r2SCAN+SOC predicts that BaCuGe3 (barium copper germanide) [I4mm, No. 107] has a mean atomic volume of 21.2 A^3/atom.

PBEsol0 predicts that Na4AgCl5 (sodium silver chloride) [R-3m, No. 166] has a computed direct gap Eg,dir of 5.179 eV.

SevenNet-0 (machine-learned potential) gives the Nb-V-Cu compound Nb2VCu [Ama2, No. 40] a VRH shear modulus G of 44.17 GPa, an E_Hill of 122.4 GPa, an isotropic Poisson ratio (VRH) of 0.385, a vL (polycrystal) of 5.456 km s⁻¹, a S-wave velocity of the polycrystalline material of 2.358 km s⁻¹ and a θD from elastic constants of 316.8 K.

DFT (PBEsol) predicts that Sc2ZnSnO6 (scandium zinc tin oxide) [R3, No. 146] (-1% uniaxial strain along [0001]) has an ε(0) of 17.7.